First-principles data

When the (11-20) surface plane of Co4GaGe3 (R3) is calculated with DFT (r2SCAN), the specific surface energy is 1.40 J m⁻². We ran DFT (r2SCAN) on the (111) surface plane of V3Ni (Pm-3n) and found that its specific surface energy is 2.84 J m⁻². When the (001) surface plane of ordered Mg0.4Cd0.6Te0.2S0.8 (I-4m2) is calculated with r²SCAN+rVV10, the specific surface energy is 0.61 J m⁻². When the (001) surface of Ti2Ge3Si (C2221) is calculated with DFT (r2SCAN), the specific surface energy is 1.74 J m⁻². We ran DFT (r2SCAN) on the (10-10) surface plane of LaMg3Ga2 (P6/mmm) and found that its specific surface energy is 0.85 J m⁻². We ran DFT (r2SCAN) on the (12-38) surface of Mn2Fe5Al (R-3m) and found that its specific surface energy is 2.10 J m⁻². When the (102) surface of Pr3GaTe2 (Fddd) is calculated with r²SCAN+rVV10, the specific surface energy is 0.87 J m⁻². We ran DFT (r2SCAN) on the (11-20) surface of ThRhGa (P-62m) and found that its specific surface energy is 1.39 J m⁻². We ran DFT (r2SCAN) on the (010) surface plane of Pb4TiO6 (Cc) and found that its specific surface energy is 0.36 J m⁻². When the (131) surface of SmZnSb2 (C2221) is calculated with DFT (r2SCAN), the specific surface energy is 0.47 J m⁻². We ran DFT (r2SCAN) on the (11-21) surface plane of NaLi2Pb3 (P6/mmm) (remark: perhaps lowered by a distortion) and found that its specific surface energy is 0.35 J m⁻². We ran r²SCAN+rVV10 on the (011) surface plane of TlSn2Se3 (Immm) and found that its specific surface energy is 0.31 J m⁻². We ran r²SCAN+rVV10 on the (100) surface of orthorhombic ZnSnN2 (Pna21) and found that its specific surface energy is 1.86 J m⁻². When the (001) surface plane of Sc4Pt2In5 (P2/m) is calculated with DFT (r2SCAN), the specific surface energy is 1.13 J m⁻². We ran r²SCAN+rVV10 on the (01-12) surface plane of YScSe2 (R3m) and found that its specific surface energy is 0.95 J m⁻². We ran DFT (r2SCAN) on the (211) surface plane of ZrMn4Si2 (P4_2/mnm) and found that its specific surface energy is 1.84 J m⁻².